Simulation summary

When Ag8CuF6 [No. 2] is calculated with DFT (r2SCAN), the magnetisation is 0.050 T and the spin polarisation at Fermi level is -9 %.
When F32OPb8Y6 [No. 148] is calculated with DFT (r2SCAN), the electrons per atom (filled shells, Pb 6s) is 1.9, the band centre from the valence band top (filled shells, Pb 6s) is -5.18 eV, the electrons per atom (filled shells, Pb 6p) is 0.7, the band centre from the valence band top (filled shells, Pb 6p) is -3.90 eV, the electrons per atom (filled shells, Y 4d) is 0.9 and the band centre from the valence band top (filled shells, Y 4d) is -4.24 eV.
We ran r2SCAN+rVV10 on SbSc2Te [No. 194] and found that its unscreened plasma energy of free electrons is 3.22 eV, its least unscreened plasma energy over polarisations is 2.15 eV, its lowest plasmon is 16.13 eV, its sunlight absorbed by an opaque piece is 60 %, its daylight through a 10 nm film is 43 % and its width of hyperbolic range is 0.23 eV.
When AcH3O12S3 [No. 173] is calculated with DFT (r2SCAN), the theoretical band gap is 6.41 eV.
When Br2Cl2PdRb2 [No. 25] is calculated with r2SCAN+rVV10, the quadrupole coupling size (Cl) is 33.0 MHz and the highest NQR line (Cl) is 16.6 MHz.
When Ag2CrGdO4 [No. 164] is calculated with r2SCAN+U, the formation energy is -1.90 eV/atom.
When Cd2NiO6Te [No. 14] is calculated with r2SCAN+U, the largest spin moment within a sphere is 1.72 μB and the best other order less best altermagnet is -1.8 meV per magnetic atom.
When IrNi2Zn3Zr3 [No. 189] is calculated with DFT (r2SCAN), the unscreened plasma energy of free electrons is 3.35 eV, the lowest plasmon is 15.62 eV, the sunlight absorbed by an opaque piece is 43 %, the daylight through a 10 nm film is 19 %, the width of hyperbolic range is 0.00 eV and the mean interband ε2 from 800 to 2500 nm is 40.
We ran DFT (r2SCAN) on Mg4ZnIn7 [P-3m1] and found that its reflectance (450 nm) is 86 %, its reflectance (550 nm) is 85 %, its reflectance (633 nm) is 84 % and its reflectance (650 nm) is 84 %.
When Na3O6Ti2V [No. 2] is calculated with r2SCAN+U, the electron density of states mass is 15 m_e, the effective density of conduction states at 300 K is 1.5e+21 per cm³, the distance to the next conduction band of its spin is 0.00 eV, the hole density of states mass is 18 m_e, the effective density of valence states at 300 K is 1.9e+21 per cm³ and the distance to the next valence band of its spin is 0.14 eV.
When AgLa2Pd [No. 38] is calculated with DFT (r2SCAN), the unscreened plasma energy of free electrons is 3.99 eV, the least unscreened plasma energy over polarisations is 3.71 eV, the lowest plasmon is 10.85 eV, the plasmonic quality −ε1/ε2 at 633 nm is 0.24, the sunlight absorbed by an opaque piece is 43 % and the daylight through a 10 nm film is 37 %.
When HfZr5 [No. 189] is calculated with DFT (r2SCAN), the interband ε2 (0.5 eV) is 35, the interband ε2 (0.75 eV) is 56, the interband ε2 (1 eV) is 42, the interband ε2 (1.25 eV) is 37, the interband ε2 (1.5 eV) is 38 and the interband ε2 (2 eV) is 29.
We ran r2SCAN+rVV10 on BaLa2In2Se7 [Pbam] and found that its distance to the next valence band is 0.04 eV.
When HfSc4Zn5 [No. 123] is calculated with DFT (r2SCAN), the mean Bader basin volume (Sc) is 12.2 Å³, the mean Bader basin volume (Hf) is 17.2 Å³ and the mean Bader basin volume (Zn) is 23.4 Å³.
When Fe2O12Pr5 [No. 12] is calculated with hybrid DFT (HSE06) (remark: 4f moments left out), the sizes of the largest moments within atomic spheres (Fe) is 3.13 μB.
We ran DFT (r2SCAN) on GaNbRhRu [No. 216] and found that its electrons per atom (filled shells, Nb 4d) is 4.0, its band centre from the Fermi level (filled shells, Nb 4d) is -3.84 eV, its electrons per atom (filled shells, Ru 4d) is 7.4, its band centre from the Fermi level (filled shells, Ru 4d) is -3.11 eV, its electrons per atom (filled shells, Rh 4d) is 8.2 and its band centre from the Fermi level (filled shells, Rh 4d) is -3.73 eV.
We ran DFT (r2SCAN) on ordered Hf0.5Ti0.5Cr2 [No. 216] and found that its states at Fermi level with spin-orbit coupling is 0.50 per eV per atom and its cohesive energy with spin-orbit coupling is 4.01 eV/atom.
We ran DFT (r2SCAN) on AgIn3La3Pt2 [No. 189] (remark: metallic, and in good metals electrons carry most of the heat) and found that its bulk over shear modulus is 2.53, its longitudinal sound speed is 3.67 km/s, its transverse sound speed is 1.86 km/s, its mean sound speed is 2.09 km/s, its Debye temperature is 214 K and its minimum lattice thermal conductivity is 0.49 W/(m K).
We ran DFT (r2SCAN) on V6Mn5Ru [Immm] and found that its states at the Fermi level per eV per atom of its element (V 3d) is 0.45, its states at the Fermi level per eV per atom of its element (Mn 3d) is 0.34 and its states at the Fermi level per eV per atom of its element (Ru 4d) is 0.26.
We ran r2SCAN+rVV10 on Na3Sc3Te8U [No. 166] and found that its electrons per atom (filled shells, Te 5p) is 4.7 and its band centre from the valence band top (filled shells, Te 5p) is -2.34 eV.
When In2MnO6Sn [No. 148] is calculated with hybrid DFT (HSE06), the theoretical band gap is 1.79 eV.
When CaF11Sn2 [No. 72] is calculated with hybrid DFT (HSE06), the theoretical band gap with spin-orbit coupling is 4.48 eV.
When InO4P [No. 20] is calculated with r2SCAN shifted to the HSE06 gap, the refractive index at long wavelengths is 1.68, the electronic permittivity is 2.82, the refractive index at 589 nm is 1.70, the birefringence at long wavelengths is 0.053, the birefringence at 589 nm is 0.055 and the Abbe number is 52. Measurements on InO4P (orthorhombic, Cmcm) find a refractive index of 1.623 (greatest principal value).
We ran r2SCAN+rVV10 on HfTe6Cl6 [Pbcm] and found that its theoretical band gap is 1.34 eV.